amorphous Ga2O3, Ga atom (bonded to 4 O at 1.83 to 1.91 Å) (the lower in coupling of 2 such), pristine, quenched model 6 by r2SCAN (remark: such values missed their lab check; a learned potential made the glass) → ⁷¹Ga QCC (C_Q) 24.2 MHz, asymmetry parameter η of the electric field gradient tensor 0.78
In-Ga-O in the amorphous phase (In:Ga at. ratio 1:5), Ga atom (bonded to 4 O; 3.77 Å from the defect) at an O vacancy (charge +2; the missing O was bonded to 3 Ga; nearest metals Ga at 1.7 Å, Ga at 2.1 Å, Ga at 2.2 Å, Ga at 2.5 Å and Ga at 3.3 Å) by r2SCAN (remark: such values missed their lab check; a learned potential made the glass) → ⁷¹Ga QCC (C_Q) -12.5 MHz, asymmetry parameter η of the electric field gradient tensor 0.71